First-principles data

With derived from AMSET without the carriers' screening of phonons (r2SCAN's bands fitted to HSE06's, with spin-orbit coupling), and from the phonons' Boltzmann equation (r2SCAN+rVV10), we obtain for InAlSb2 [R3m] (temperature: 300) a p-type zT_max at 600 K with κ_lat extrapolated from 300 K of 0.19.
Calculations on Li₆Mg₂SnS₆ [No. 148] with r²SCAN yield a modulus of elasticity in shear of 33 GPa and a Young's modulus of 83 GPa.
Calculations on InNb₂O₆ [No. 136] with r²SCAN yield a ΔHf of -2.54 eV/atom.
With r²SCAN, we obtain for Be₂InGa₃Sn₂As₈ [No. 81] a net magnetic moment μ of 0.00 μ_B/atom.
With a learned potential, quasi-harmonic to first order, on a structure that the potential relaxed and DFT didn't, we obtain for LuBO₃ [No. 15] an orientationally averaged coefficient of linear thermal expansion α at 300 K from a machine-learned interatomic potential of 6.2 ppm/K, a MLIP-predicted mean CLTE, 300 K to 1000 K of 7.7 ppm/K, an average Grüneisen parameter at 300 K from a machine-learning potential of 1.38 and a thermal pressure coefficient at 300 K from a machine-learning potential of 3.41 MPa/K. As measured, LuBO3 (calcite, R-3c) has a linear thermal expansion coefficient of 13 10⁻⁶/K (along c).
Calculations on AgGaTe₂ [No. 122] with r2SCAN+rVV10 yield a net magnetic moment μ of 0.00 μ_B/atom.
Calculations on Pt₁₃V₈O₄₂ [No. 12] with r2SCAN+U yield a modulus of elasticity in shear of 69 GPa and a Young's modulus of 185 GPa.
With Boltzmann equation in r2SCAN, we obtain for Cu₂SiTe₃ [No. 9] (temperature: 300) an orientation-averaged phonon thermal conductivity at 300 K from r²SCAN Boltzmann transport calculations of 6.38 W m-1 K-1, a smallest principal value of the lattice thermal conductivity tensor at 300 K from the Boltzmann transport equation with r²SCAN of 6.19 W m-1 K-1, a κph anisotropy ratio (max/min, 300 K, r2SCAN-BTE) of 1.08 and a ⟨Γ/ω⟩ (phonon BTE, r2SCAN, 300 K) of 1.30 %.
With r²SCAN, we obtain for CaPr₂ErZn₂ [No. 123] a modulus of elasticity in shear of 19 GPa and a Young's modulus of 50 GPa.
Calculations on CsNiO₂ [No. 12] (temperature: 300) with Boltzmann equation in the hybrid HSE06 yield an avg. phonon linewidth/frequency (300 K, BTE, HSE06) of 6.05 % and a coherence (tunnelling) conductivity normalised to total κL at 300 K (HSE06 + BTE) of 4.99 %.
Calculations on PaCoSn [No. 216] with r²SCAN yield a ΔHf of -0.39 eV/atom.
Calculations on Au₂Zn₃ [No. 63] with r2SCAN+rVV10 yield a net magnetic moment μ of 0.00 μ_B/atom.